rev-vdW-DF2 run on hexagonal PdCu3 (space group P63/mmc, No. 194) finished: DOS near EF (about ±0.4 eV) = 0.356 states/eV per atom
DFT (r2SCAN) run on tetragonal LaYCu2O2Te2 (space group P4mm, No. 99) finished: calculated largest spacing between adjacent energy levels near the Fermi level = 1.497 eV, calculated E_gap (HOMO-LUMO) = 1.497 eV
DFT (r2SCAN) run on Mg4AlSn (space group P4/mmm), (101) surface, 11.6 Å film (remark: doubtful) finished: DOS near EF (about ±0.2 eV) = 0.442 states/eV per atom
PET-OMat-S (machine-learned potential) run on ordered W0.5Mo0.5S0.5Se1.5, Nb_W in a sheet, 1-in-6 replacement finished: energy of substitution = -1.00 eV
DFT (r2SCAN) run on monoclinic AgOF (space group C2/m, No. 12), (010) face, thickness t = 9.6 Å finished: electron affinity (EA) = 5.40 eV
SevenNet-0+D3(BJ) (machine-learned potential) run on tetragonal YDS (Y2Si2O7) (space group P43212, No. 96) finished: K0 = 149 GPa [measured: Y2Si2O7 (γ, P21/c): bulk modulus = 112 GPa (ceramic)]
DFT (PBEsol) run on InGa3PAs3 (space group P1), Be substituting for Ga (next to 3 As and 1 P), 1 in 12 finished: calculated largest spacing between adjacent energy levels near the Fermi level = 0.435 eV, calculated E_gap (HOMO-LUMO) = 0.000 eV
DFT (LDA) run on Rh7Sn (space group Fm-3m), In substituting for Sn, 1 in 4 finished: DOS near EF (about ±0.4 eV) = 1.117 states/eV per atom
hybrid DFT (HSE06) run on cubic CaSiO3 perovskite (space group Pm-3m) finished: modulus of rigidity (Hill average) = 169.8 GPa, E_VRH = 413.4 GPa, single-crystal elastic constant C11 = 391.2 GPa, single-crystal elastic constant C12 = 169.7 GPa, single-crystal elastic constant C44 = 226.2 GPa, Voigt-Reuss-Hill Poisson ratio ν_VRH = 0.217
hybrid DFT (HSE06) run on orthorhombic Zr2TaGe6 (space group C222, No. 21), (001) face, thickness t = 13.9 Å finished: electron work function = 3.65 eV
DFT (r2SCAN) run on orthorhombic BeZnSe2 (space group Pmc21, No. 26), (010) face, thickness t = 13.2 Å finished: electron affinity (EA) = 2.95 eV
DFT (r2SCAN) run on monoclinic ordered In0.25Ga0.75P0.75As0.25 (space group Pm, No. 6), neutral V_Ga (site 3 of 3), 32-atom simulation cell, with respect to the elemental phases finished: E_f = 4.38 eV
DFT (r2SCAN) run on orthorhombic PdZn5 (space group Amm2, No. 38) finished: volume per atom = 13.9 A^3/atom
MACE-MPA-0 (machine-learned potential) run on rhombohedral ordered Ga0.6Al0.4P0.6Sb0.4 (space group R3m, No. 160), (11-20) face, thickness t = 4.0 Å finished: surface formation energy = 0.46 J m⁻²
DFT (r2SCAN) run on trigonal PtCu4Ga (space group P-3m1, No. 164), (10-10) face, thickness t = 7.2 Å finished: DOS near EF (about ±0.2 eV) = 0.364 states/eV per atom
DFT (r2SCAN) run on hexagonal Mn3Ge (space group P63/mmc, No. 194) finished: volume per atom = 14.1 A^3/atom
hybrid DFT (HSE06) run on orthorhombic Ag2AlF5 (space group Immm, No. 71), (010) face, thickness t = 14.0 Å finished: calculated smallest valence-to-conduction band gap at the same k-point = 3.246 eV
r²SCAN+SOC run on tetragonal BaGa4 (space group I4/mmm, No. 139) finished: DOS near EF (about ±0.2 eV) = 0.241 states/eV per atom
PET-OMAD-S (machine-learned potential) run on monoclinic ordered HfTa1.5Nb0.5WSi2 (space group Pm, No. 6) finished: volume per atom = 15.9 A^3/atom
PET-OMat-S (machine-learned potential) run on Ba2LuInSe5 (space group P21), neutral In-on-Lu antisite, 36-atom cell, from the pure elements finished: E_f = 3.60 eV
vdW-DF-cx run on hexagonal Ca3Bi2Sb (space group P63/mcm, No. 193) (remark: doubtful: it includes the strain energy of another functional's geometry) finished: ΔEf = -0.88 eV per atom
r²SCAN+rVV10 run on CdSiP2 (space group I-42d), Cu substituting for Si, 1 in 10 (remark: doubtful) finished: energy of substitution = 2.55 eV
PET-OMat-S (machine-learned potential) run on Pt3GaO8 (space group R-3m), Hg substituting for Ga, 1 in 4 (remark: doubtful: it includes the strain energy of another functional's geometry) finished: energy of substitution = 5.05 eV
r²SCAN-L run on hexagonal Sc3SnN2 (space group P63/mmc, No. 194), neutral Sn_i, 36-atom simulation cell, with respect to the elemental phases (remark: doubtful: it includes the strain energy of another functional's geometry) finished: E_f = 6.05 eV
optB86b-vdW run on chalcopyrite AgAlS2 (space group I-42d), Sc substituting for Ag, 1 in 8 (remark: doubtful: the moment doesn't fit the electron count, so bands are partly filled on this k-mesh) finished: cell spin magnetic moment = 1.766 μ_B, highest spin moment of any atom = 0.808 μ_B
mBEEF run on InGa6As4Sb3 (space group P1), neutral Sb vacancy (site 1 of 3), 28-atom cell, from the pure elements (remark: doubtful: it includes the strain energy of another functional's geometry) finished: E_f = 2.90 eV
hybrid DFT (HSE06) run on orthorhombic Sc2Si3 (space group Fdd2, No. 43) (remark: doubtful: it includes the strain energy of another functional's geometry) finished: ΔEf = -0.63 eV per atom
vdW-DF2 run on C54-titanium disilicide, Pb_Si, 1-in-24 replacement finished: DOS near EF (about ±0.4 eV) = 0.391 states/eV per atom
HSE12s run on hexagonal ordered Hf0.125Zr0.875N (space group P-6m2, No. 187), O_N (site 1 of 4), 12.5% O doping finished: DOS near EF (about ±0.4 eV) = 0.230 states/eV per atom
DFT (r2SCAN) run on tetragonal Ti3FeRh2 (space group P4/mmm, No. 123) finished: DOS near EF (about ±0.2 eV) = 0.813 states/eV per atom
DFT (PBEsol) run on monoclinic Ba2Sr2PbGeS8 (space group Pm, No. 6) finished: median of the optical transition energies = 5.507 eV
DFT (r2SCAN) run on Rh3Te8 (space group R-3) finished: DOS near EF (about ±0.4 eV) = 0.326 states/eV per atom